PBE run on pavonite (AgBi₃S₅) finished: density = 6.44 g/cm³, energy above competing phases = -6 meV/atom, cohesive energy = 3.14 eV/atom; vs experiment: density 6.8 g/cm³ (pavonite, calculated from X-ray cell)
r²SCAN+U+rVV10 run on MnMoI₆ in R3 finished: density = 5.36 g/cm³, energy above competing phases = 54 meV/atom, states at Fermi level = 0.76 per eV per atom
r²SCAN+U run on Al3BO6 in P-1 finished: density = 3.62 g/cm³
PBE run on Li₃Zn₂Sn₄ in P6₃/mmc finished: density = 5.18 g/cm³, energy above competing phases = -30 meV/atom, cohesive energy = 2.45 eV/atom, states at Fermi level = 0.22 per eV per atom
r²SCAN+U run on CeYb₃LuO₅ in R3m finished: density = 10.89 g/cm³, energy above competing phases = 65 meV/atom, states at Fermi level = 0.42 per eV per atom
r2SCAN run on hexagonal WSi2 in P6222 finished: density = 9.96 g/cm³, energy above competing phases = 72 meV/atom, cohesive energy = 6.01 eV/atom; vs experiment: density 10.12 g/cm³ (CrSi2 type (C40), X-ray density)
r²SCAN+rVV10 run on Cs₂LiCeBr₆ elpasolite finished: density = 4.28 g/cm³, energy above competing phases = 0 meV/atom, cohesive energy = 3.72 eV/atom
r2SCAN run on Cu₃VTeS₃ in R3m finished: density = 4.64 g/cm³, energy above competing phases = -3 meV/atom, cohesive energy = 4.05 eV/atom
r2SCAN run on Si₂B₂O₇ in C2 finished: density = 2.57 g/cm³, energy above competing phases = 14 meV/atom, cohesive energy = 6.57 eV/atom
r2SCAN run on Sr₂Fe₂OS₂F₂ in I4/mmm finished: density = 4.62 g/cm³, energy above competing phases = 29 meV/atom, cohesive energy = 4.98 eV/atom
r²SCAN+rVV10 run on SrTeO₃ in R3c finished: density = 5.46 g/cm³, energy above competing phases = 73 meV/atom, cohesive energy = 4.69 eV/atom; vs experiment: SrTeO3 (phase not stated): density 4.82 g/cm³
r2SCAN run on PbSbO₂I in P4/mmm finished: density = 7.51 g/cm³, energy above competing phases = 82 meV/atom, cohesive energy = 3.60 eV/atom